With DFT (PBEsol), we obtain for Pt₃RuNb₂ in R3̄m a density of states within about 0.4 eV of the Fermi energy of 1.193 states/eV per atom.